We ran PBEsol on CeAu2Ga2 intermetallic (space group I4/mmm, tetragonal) and found that its reflectivity R(λ = 589 nm) is 59.43 %, its real refractive index (589 nm) is 1.700, its Im(ñ) at 589 nm is 3.077, its real refractive index (193 nm) is 1.096 and its Im(ñ) at 193 nm is 2.120.

When CoAl2 intermetallic (space group Fm-3m, cubic) is calculated with vdW-DF3-opt1, the lowest optical phonon frequency at Γ (imaginary shown as negative) is 277.3 cm⁻¹.

We ran PBEsol on VCu intermetallic (space group Pm-3m, cubic) and found that its density of states within about 0.2 eV of the Fermi energy is 1.060 states/eV per atom and its ⟨v_F⟩ is 2.136 10⁵ m/s.

We ran HSE06 on Sr2Ge3S8 (space group C2/m, monoclinic) and found that its crystallographic density D_x is 3.597 g/cm3, its average distance from each atom to its closest neighbor is 2.449 angstrom, its length of lattice vector a is 14.22 angstrom, its cell length b is 7.244 angstrom, its c is 6.148 angstrom and its β (conventional cell) is 108.8 degrees.

When MnPtZn2 intermetallic (space group I4/mmm, tetragonal) (pressurized to 3 GPa) is calculated with r²SCAN, the total magnetic moment per atom is 0.96 μ_B/atom.

When Mn2Fe3Sn3 intermetallic (space group Pmmm, orthorhombic) is calculated with PBEsol, the total magnetic moment per atom is 1.32 μ_B/atom.

We ran PET-MAD-S 1.6 (machine-learned potential) on the lithium silver bismuth chloride LiAg2BiCl6 (space group R3, rhombohedral) and found that its lowest optical phonon frequency at Γ (imaginary shown as negative) is 37.53 cm⁻¹.

We ran PET-OMAD-S (machine-learned potential) on the indium gallium aluminum phosphide InGaAl5P7 (space group R3m, rhombohedral) and found that its atomic volume is 21.1 Å³/atom.